DFT results

compound; symmetry; case; theory; result
monoclinic ordered InP0.75As0.25; Pm; -; PET-MAD-S 1.6+D3(BJ) (machine-learned potential); "shear modulus (Hill average) 28.64 GPa; Young's modulus (Hill average) 74.88 GPa; Poisson's ratio (Hill average) 0.307; Vickers hardness (empirical estimate) 4.324 GPa; longitudinal speed of sound in a polycrystal 4.535 km/s; transverse speed of sound in a polycrystal 2.391 km/s"
monoclinic PdAg3Sn4; P2/m; -; PET-OMAD-S (machine-learned potential); "shear modulus (Hill average) 16.00 GPa; Young's modulus (Hill average) 44.79 GPa; Poisson's ratio (Hill average) 0.400; longitudinal speed of sound in a polycrystal 3.333 km/s; transverse speed of sound in a polycrystal 1.360 km/s; elastic Debye temperature 164.3 K"
hexagonal ordered HfTa0.5Nb0.5N2; P-6m2; P-6m2-type order, 20% pairs of dissimilar atoms; PET-MAD-S 1.6 (machine-learned potential); "shear modulus (Hill average) 182.8 GPa; Young's modulus (Hill average) 438.5 GPa; highest zone-centre vibration of the computed cell 667.6 cm⁻¹; energy relative to the P3m1 order with 20% unlike pairs 1.096 meV/atom; Poisson's ratio (Hill average) 0.200; longitudinal speed of sound in a polycrystal 6.141 km/s"
Lu2TaNbO8; P2; -; MACE-MPA-0+D3(BJ) (machine-learned potential); "shear modulus (Hill average) 64.85 GPa; Young's modulus (Hill average) 170.5 GPa; Poisson's ratio (Hill average) 0.314; longitudinal speed of sound in a polycrystal 5.209 km/s; transverse speed of sound in a polycrystal 2.711 km/s; elastic Debye temperature 396.8 K"